First-principles data

single Ru adatom on a coherently strained Co bilayer on a substrate of Cu(100) / transition-state theory on RPBE with PBEsol's prefactor (remark: not checked against measurements; the added element's arrangement is assumed; the prefactor is assumed, and may be tenfold off) / rate per path of exchange with a surface atom (25 °C): 0.0056 s⁻¹ / rate per path of exchange with a surface atom (100 °C): 5.2 s⁻¹ / rate per path of exchange with a surface atom (250 °C): 12000 s⁻¹ / rate per path of exchange with a surface atom (400 °C): 910000 s⁻¹
individual Co atom on the (100) surface of Mo / transition-state theory on PBEsol (remark: the same calculation in r2SCAN+rVV10 missed its lab check on barriers; functionals disagree on its spin; the prefactor is assumed, and may be tenfold off) / rate per path of exchange with a surface atom (25 °C): 4.6e-06 s⁻¹ / rate per path of exchange with a surface atom (100 °C): 0.018 s⁻¹ / rate per path of exchange with a surface atom (250 °C): 230 s⁻¹ / rate per path of exchange with a surface atom (400 °C): 42000 s⁻¹